InGa₅Sb₆ (space group P3m1, no. 156), biaxial ε_∥ = -2%, (101̄0) plane
functional: hybrid DFT (HSE06)
theoretical smallest direct gap: 0.206 eV

Ga₅AlN₆ (space group Pmm2, no. 25)
functional: HSEsol+SOC
theoretical smallest direct gap: 3.272 eV

MgZn₃S₃Se (space group R3m, no. 160)
functional: SOGGA
theoretical smallest direct gap: 1.996 eV

LiSi₂As₃ (space group Imm2, no. 44), in the LiSi₂P₃ lattice
functional: DFT (r2SCAN)
remark: doubtful: the gap is so narrow that the bands may be crossed or inverted
theoretical smallest direct gap: 0.249 eV